Calculated properties

Task: estimate the r2SCAN+U result for V2SiO5 [Fddd].
Answer: rms displacement along one axis at 298 K (V) 0.063 Å, rms displacement along one axis at 298 K (Si) 0.060 Å and rms displacement along one axis at 298 K (O) 0.084 Å